Computed values

revPBE gives a silicon-for-boron substitution in KBBF (KBe2BO3F2) (site fraction 1/4) a net spin magnetic moment per cell of 1 Bohr magnetons and a maximum spin magnetic moment on a single atom of 0.579 Bohr magnetons.
DFT-r2SCAN predicts that a tungsten-for-molybdenum substitution in MoReS2Te2 (space group #44) (site fraction 1/4) has a mean density of states in a window of roughly ±0.4 eV centred on E_F of 0.387 states/eV per atom.